Computed values

| formula | space group | system | method | remark | result | lab value |
|---|---|---|---|---|---|---|
| Sn3S2Se4 | - | Bi substituting for Sn (next to 3 S and 3 Se) in a sheet, 1 in 9 | HSE06 | - | calculated largest gap near E_F 1.062 eV; calculated highest occupied to lowest unoccupied eigenvalue gap 0.311 eV; cell spin magnetic moment 1 μB; maximum atom-resolved spin moment 0.159 μB | - |
| RuZnB4 | Pmm2 | neutral H interstitial, 24-atom cell | LDA | - | density of states N(E) averaged over approximately E_F ± 0.4 eV 0.323 states/eV per atom | - |
| rhombohedral Bi | R-3m | (11-20) face, 13.7 Å film | LDA | doubtful: it includes the strain energy of another functional's geometry | surface energy γ 0.54 J/m² | Bi (phase not stated): mean surface energy = 0.55 J/m² (523 K) |
| ZrNbO4 | P-4m2 | N substituting for O (next to 2 Zr), 1 in 16 | PBE | - | lattice parameter a 3.585 angstrom; c-axis lattice parameter 5.237 angstrom; ⟨d_NN⟩ (dopant site, 2-fold coordination) 2.088 angstrom; volumetric strain based on volume per atom 0.703 % | - |
| Janus SnSSe | P3m1 | sheet, 5 layers | r2SCAN+rVV10 | - | calculated smallest direct gap 0.893 eV | - |
| MgZn2O3 | P3m1 | (11-20) surface, 9.6 Å film | PET-OMAD-S (machine-learned potential) | - | surface energy γ 1.17 J/m² | - |
| As2Te3 | C2/m | sheet, 4 layers | PBE+D3(BJ) | - | average nearest-neighbour interatomic distance 2.745 angstrom; vertical distance between the top and bottom atoms 27.20 angstrom; average spacing between neighboring layers 7.002 angstrom | - |
| L10 NiFe | P4/mmm | (110) surface, 5.3 Å film | PBEsol | - | maximum atom-resolved spin moment 2.957 μB | - |
| In | I4/mmm | (110) surface, 9.7 Å film | LDA | - | surface energy γ 0.53 J/m² | In (I4/mmm): mean surface energy = 0.63 J/m² (generally measured just below the melting point) |
| TiCo | Pm-3m | (110) face, 4.2 Å film | PBEsol | doubtful | work function 4.10 eV | - |
| Ge2SSe | P21/m | - | SCAN | - | reciprocal of the direction-averaged inverse hole effective mass 0.458 m₀ | - |
| C15 TaCo2 | Fd-3m | Pd substituting for Co, 1 in 16 | r2SCAN+rVV10 | - | density of states N(E) averaged over approximately E_F ± 0.4 eV 1.052 states/eV per atom; spin polarisation in the vicinity of the Fermi level -2.95 %; cell spin magnetic moment 23.88 μB; maximum atom-resolved spin moment 1.571 μB | - |